First-principles data

θ-TaN(0001), with a full layer of NH in the places of the next N, reaction N-H* + HfCl4 → N-HfCl3* + HCl (first ligand exchange), 0.89 nm² cell by r2SCAN+rVV10 (remark: its electronic state is in doubt) -> zero-point correction to the activation barrier (from the adsorbed state) -0.16 eV, zero-point correction to the adsorption energy before reaction 0.02 eV
Si(001)-(2×1) with all other surface sites capped by H, reaction SiH2Cl2(g) → SiHCl2* + H* (dissociative adsorption; SiHCl2 goes to the Ge atom and H to the Si atom) at the two atoms of one dimer (bare Si and bare Ge), 2.36 nm² cell by r2SCAN+rVV10 -> zero-point correction to the activation barrier (from the adsorbed state) -0.02 eV, zero-point correction to the transition-state energy (relative to the separated reactants) -0.01 eV, zero-point correction to the adsorption energy before reaction 0.01 eV, zero-point correction to the reaction energy (from the separated reactants to the product) 0.02 eV